DFT results

formula	symmetry	case	method	remark	result
non-crystalline In–Ga–Zn oxide with [In]:[Ga]:[Zn] = 1:3:2	-	O atom (bonded to 1 Ga and 3 Zn; 3.06 Å from the defect) at interstitial H (charge -1; as a hydroxyl; nearest metals Ga at 2.3 Å, Zn at 2.4 Å, Zn at 2.7 Å, In at 2.8 Å and Ga at 2.8 Å)	HSE06 on r2SCAN geometries	such values missed their lab check; a learned potential made the glass; metals trap two of the electrons, and in HSE06 such forms are almost never as stable as charge +1; includes a lasting rearrangement of the glass	quadrupole coupling C_Q of ¹⁷O 2.20 MHz
tetragonal TiAl$_3$	I4/mmm	Ir diffusion by exchange with a vacancy, starting from Ir on Al's site and a vacancy of Al, whose lowest pair has Ir moved to Ti's site, rich limits set by the pure elements or spontaneous vacancies, ignoring other compounds	optB86b-vdW on r2SCAN geometries	the same calculation in r2SCAN missed its lab check; diffusion in real samples may be far faster	activation energy of diffusion with equilibrium vacancies (Ti-rich) 2.83 eV; activation energy of diffusion with equilibrium vacancies (Al-rich) 3.37 eV
SiO$_2$(101) (α-cristobalite, 4.9 single silanols/nm²)	-	band of the Si-O stretch of OH bonded to Si (mixed with the motion of the slab's own bonds; the lower in wavenumber of 2 such; one mode per cell) at the reacting site before the step Hf-O-H* + SiMe3(NMe2) → Hf-O-SiMe3* + HNMe2 (earlier: HfCl4 binds at O-H and loses Cl as HCl, then H2O replaces the grafted group's Cl with OH, releasing HCl (three times)), 1.6 nm² cell	DFT (PBEsol)	not checked against measurements; rough, from few k-points	infrared intensity (per cell, summed over both in-plane directions) 160 km/mol
monoclinic ZrO2	P21/c	Co on Zr's site, charge +2, spin 5/2, about C1 symmetry, nucleus: Zr with 7 O at 2.02 to 2.28 Å, 3.93 Å from the atom with the most spin	PBEsol on HSE06 geometries	hardly checked against measurements for such a metal; a lower, rearranged state exists; the ground state is unsure; another electronic state than HSE06's; the isotropic part lacks core polarization	axial ⁹¹Zr hyperfine coupling b (A∥ = a + 2b) 0.14 MHz
bixbyite-structured Y$_2$O$_3$ (111) surface without adsorbates	-	etch step *OH + *OH → *O + H2O(g) (H2O forming from OH and a neighbouring OH; once the site has reacted with 2 HCl), 1.94 nm² cell	r2SCAN+rVV10	not checked against measurements; the initial surface may have a lower form; the saddle may be that of another motion	activation barrier 2.21 eV; reverse barrier (from the adsorbed products) 0.08 eV
adsorbed C$_2$H$_4$ on Si(111):Cl with every surface Si site bearing one Cl	-	coverage 0.87 per nm², intact	r2SCAN+rVV10	not checked against measurements	adsorption energy (negative if bound) -0.16 eV
wet-etch step in which H$_3$PO$_4$ in water breaks the Ti-O bond of the TiO$_2$ cluster model Ti(OH)F$_2$-OTi(OH)$_3$	-	3 further explicit waters, etchant at 1 mol/L, a second alternative to the lowest path found, a path on which the metal first binds the new group	ωB97M-V/SMD//B3LYP-D4	this method missed its lab check; the metal has fewer neighbors than in many solids, so may react far more easily than its film; the metal may hold too few waters; ωB97M-V's barriers on metals are below measured ones; forms with a further bridge, which can be much lower, were left out	Gibbs energy barrier at 25 °C (largest rise from the reactants or any minimum reached first) 66.7 kJ/mol
zinc-blende SiGe	-	complex of Ga at the Si position and a Ge vacancy defect, an ordered alloy, net spin 1 μB at charge 0 and 2 μB at charge -1	DFT (r2SCAN)	the same atoms are lower as another defect; the spin is unsure; such values missed their lab check	relaxation energy (charge 0, from the geometry of charge -1) 0.04 eV; Huang Rhys factor (charge 0, from the geometry of charge -1) 5.3; effective phonon energy (charge 0, along the 0/-1 configuration coordinate) 8 meV; relaxation energy (charge -1, from the geometry of charge 0) 0.11 eV; Huang Rhys factor (charge -1, from the geometry of charge 0) 9.8; effective phonon energy (charge -1, along the 0/-1 configuration coordinate) 11 meV